Computed values

hybrid DFT (HSE06) predicts that K2SnBr6 [I4/m] (on the lattice of K2GeBr6) (remark: doubtful) has a reciprocal of the direction-averaged inverse hole effective mass of 1.423 m0.
LAK gives cubic Ag3TlZrS4 (silver thallium zirconium sulfide) [P-43m] (+0.5% biaxial strain in the (001) plane) a reciprocal of the direction-averaged inverse hole effective mass of 0.865 m0.